Within DFT (LDA), Ge2Ti2Te5 [P-3m1] (+1% uniaxial strain along [11-20]) is found to have a DOS within ~0.2 eV of E_F of 0.736 states/eV per atom.
Within AM05, collapsed tetragonal LaFe₂As₂ [I4/mmm, no. 139] is found to have a DOS within ~0.2 eV of E_F of 0.712 states/eV per atom.
matlockite-type NdOCl was studied in DFT (PBEsol), where its DOS within ~0.2 eV of E_F equals 1.895 states/eV per atom, its spin polarisation of the electronic states near the Fermi level equals 100 % and its largest single-site spin moment (m_max) equals 2.856 Bohr magnetons.
Within DFT (LDA), MoReS3Se [P3m1] is found to have a DOS within ~0.2 eV of E_F of 0.406 states/eV per atom.
Within DFT (PBEsol), CsCl-type BeCo is found to have a DOS within ~0.2 eV of E_F of 0.931 states/eV per atom, a mean Fermi speed of 3.534 10⁵ m/s, a spin polarisation of the electronic states near the Fermi level of -51.71 % and a largest single-site spin moment (m_max) of 0.393 Bohr magnetons.
Within SCAN, MoReSe₄ [P-6m2, no. 187] (at 2 gigapascals) is found to have a DOS within ~0.2 eV of E_F of 0.455 states/eV per atom.
Li₂ZrMoO₄ [P-6m2, no. 187] ((0001) plane strained biaxially by +3%) was studied in DFT (PBE), where its DOS within ~0.2 eV of E_F equals 0.601 states/eV per atom.
Within DFT (PBEsol), CoPd₂Si₆ [I4/mmm, no. 139] (lattice fixed to that of CoNi₂Si₆) is found to have a DOS within ~0.2 eV of E_F of 0.110 states/eV per atom.
Within LDA+SOC, TiTaRu₂ [Fm-3m, no. 225] (remark: doubtful) is found to have a DOS within ~0.2 eV of E_F of 0.887 states/eV per atom.
SnGe₃ [P3m1, no. 156] (biaxially strained by +1.5% in the (11-20) plane, cell otherwise fixed) was studied in DFT (r2SCAN), where its DOS within ~0.2 eV of E_F equals 0.050 states/eV per atom, its ΔE vs. the undeformed cell equals 4.901 meV per atom and its average in-plane normal stress (+ tensile, − compressive) equals 2.174 GPa.
Within DFT (PBE), HfPtSe2Te2 [P2/m] (remark: doubtful) is found to have a DOS within ~0.2 eV of E_F of 0.271 states/eV per atom.
YSe [Fm-3m, no. 225] (lattice fixed to that of YS) was studied in DFT (PBE), where its DOS within ~0.2 eV of E_F equals 0.442 states/eV per atom and its mean Fermi speed equals 9.302 10⁵ m/s.
Cs [Im-3m, no. 229] ((111) plane strained biaxially by -1.5%) was studied in DFT (r2SCAN), where its DOS within ~0.2 eV of E_F equals 1.182 states/eV per atom and its mean Fermi speed equals 5.765 10⁵ m/s.
Within revPBE, Ta₂CrV₂N₅ [P3m1, no. 156] (uniaxially strained by +1% along [0001]) is found to have a DOS within ~0.2 eV of E_F of 0.252 states/eV per atom.
ThRu2 [Fd-3m] (+2% biaxial strain in the (001) plane, other dimensions held) was studied in SCAN, where its DOS within ~0.2 eV of E_F equals 1.170 states/eV per atom.
Within DFT (PBEsol), Pt₅InAs [P4/mmm, no. 123] is found to have a DOS within ~0.2 eV of E_F of 0.168 states/eV per atom.
NaCl-type ZrAs was studied in WC, where its DOS within ~0.2 eV of E_F equals 0.496 states/eV per atom and its mean Fermi speed equals 7.364 10⁵ m/s.
Pt₂GeSi [Pmc2₁, no. 26] was studied in WC, where its DOS within ~0.2 eV of E_F equals 0.234 states/eV per atom.
Within DFT (PBEsol), RuTiS₄ [Cmmm, no. 65] (at 10 gigapascals) is found to have a DOS within ~0.2 eV of E_F of 0.600 states/eV per atom.
Within DFT (LDA), a 2D form of MoSnS₂Se₂ (lattice fixed to that of ZrSnS₂Se₂) (remark: doubtful) is found to have a DOS within ~0.2 eV of E_F of 0.415 states/eV per atom.
Within DFT (r2SCAN), Co6PtNi [P-6m2] is found to have a DOS within ~0.2 eV of E_F of 0.557 states/eV per atom, a spin polarisation of the electronic states near the Fermi level of -51.94 % and a largest single-site spin moment (m_max) of 1.924 Bohr magnetons.
Within PBE+D3(BJ), LuGa3 [Pm-3m] is found to have a DOS within ~0.2 eV of E_F of 0.380 states/eV per atom and a mean Fermi speed of 8.049 10⁵ m/s.
RhCo₂ [P-3m1, no. 164] ((0001) plane strained biaxially by +1%) was studied in DFT (PBEsol), where its DOS within ~0.2 eV of E_F equals 1.094 states/eV per atom, its spin polarisation of the electronic states near the Fermi level equals -6.17 %, its largest single-site spin moment (m_max) equals 1.711 Bohr magnetons, its ΔE vs. the undeformed cell equals 3.940 meV per atom and its average in-plane normal stress (+ tensile, − compressive) equals 4.971 GPa.
Within DFT (PBE), HfZr2Ni3Al3 [Amm2] (+4.5% biaxial strain in the (001) plane, other dimensions held) is found to have a DOS within ~0.2 eV of E_F of 0.564 states/eV per atom, a ΔE vs. the undeformed cell of 56.33 meV per atom and an average in-plane normal stress (+ tensile, − compressive) of 11.44 GPa.